DFT results

Crystal & Symmetry & Case & Theory & Remark & Result \\
\hline
fluorinated (-111) face of monoclinic-phase HfO2 carrying 18.3 fluorine atoms per square nanometer & - & surface Hf atom (bonded to 5 F and 2 O, and to Cl of the adsorbate; 1.0 Å below the adsorbate-free surface's top heavy atom) beside intact adsorbed TaCl5, coverage 0.76 per nm² & r2SCAN on r2SCAN+rVV10 geometries & the surface is metastable, as it has a lower form; partly dissociated, with a bond stretched by over 18%; a bond of the surface opens; less sure, as electrons probably drifted into a level that the hole pulls down & Bader charge on Hf in the core-hole state, including the charge of the hole 2.88 e \\
α-cristobalite SiO2(101) with 4.9 single silanols per nm² & - & reaction O-Cu(dmap)* + H2O → O-Cu(OH)* + Hdmap (co-reactant's ligand exchange; following O-H* + Cu(dmap)2 → O-Cu(dmap)* + Hdmap; the grafted Cu is bonded to one O and one OH of the surface; dmap = 1-dimethylamino-2-propoxo), 1.63 nm² cell & r2SCAN+rVV10 & the reference surface relaxed to a lower form & QTAIM (Bader) charge of the reacting Cu atom at the transition state 1.14 e; QTAIM (Bader) charge of the reacting N atom at the transition state -1.03 e; QTAIM (Bader) charge of the reacting H atom at the transition state 0.63 e \\
Al & Fm-3m & silicon as a solute on the (111) face, unreconstructed, with the B step (close-packed, with a triangular microfacet), on the vicinal (332) surface with terraces 13.1 Å wide, one Si per 8.5 Å of step, with Si as an adatom on the terrace, in an hcp hollow & PBEsol & - & vertical distance above the unrelaxed terrace plane 1.77 Å; closest Si-Al contact 2.47 Å \\
amorphous ternary oxide containing gallium and zinc in a mole ratio of 1 to 1 & - & O atom (neighbours Ga at 1.83 Å (which has 4 O), Zn at 1.89 Å (4 O), Ga at 1.90 Å (5 O)), defect-free, quenched sample 4, 1 eV broadening, energy scale calibrated to ZnO's measured peak & r2SCAN with half a core hole & such values missed their lab check; a learned potential made the glass & O K-edge XANES onset energy at σ = 0.25 Mb 532.48 eV; center of mass of the O K-edge XAS spectrum between 528 and 548 eV 539.47 eV; photon energy of the 1st of 5 absorption maxima at the oxygen K edge 534.5 eV; O K-edge NEXAFS peak energy (2nd peak out of 5) 536.4 eV; O K-edge XANES peak position (peak 3 of 5) 538.3 eV; O K-edge XANES peak energy (peak 4 of 5) 541.1 eV \\
(0001) face of beta-Si3N4 carrying 6.0 NH2 sites and 6.0 NH sites per nm² & - & gain peak (mostly the N-H stretch of weakly hydrogen-bonded NH bonded to two Si) in the infrared difference spectrum (after less before, reacting groups only, field normal to the surface, 20 cm-1 line width) of the step N-H* + SiHCl3 → N-SiHCl2* + HCl, 1.5 nm² cell & r2SCAN+rVV10 & not checked against measurements; the product may have lower forms & infrared intensity per cell of a single line as high as the gain peak 13 km/mol \\
β-Ga2O3 & - & Fe–Ge complex (Fe_Ga–Ge_Ga), in its lowest form at each charge & DD-r2SCAN & the pair may not be bound; not checked against measurements & (2+/+) thermodynamic transition level above the valence band edge 0.68 eV; pressure coefficient of ε(+2/+1) − EV 15 meV/GPa; pressure coefficient of EC − ε(+2/+1) 30 meV/GPa \\
gas-phase adduct of AlH(CH3)2 with PH3 preceding protonolysis to Al(CH3)2(PH2) and H2 & - & singlet & ωB97M-V//ωB97X-D3(BJ) & not checked against measurements & H − H(separated reactants) at 298 K -42.0 kJ/mol \\
CH4 adsorbed on hydroxylated α-Al2O3(1-102), with 4.1 terminal OH and 4.1 bridging OH per nm² & - & coverage 0.82 per nm², intact & r2SCAN+rVV10 & - & d_min(H_ads···Al_surf), nonbonded 2.95 Å; largest-magnitude change in C-H bond length on adsorption (signed) 0.006 Å \\